compound  symmetry  case  theory  volume [A^3/atom]
Hf3Pt2SSe9  P3m1  -1% uniaxial strain along [1-100]  rVV10  24.1
Al2ScYN4  R3m  (10-10) in-plane biaxial strain of -1.6%  SevenNet-0 (machine-learned potential)  10.8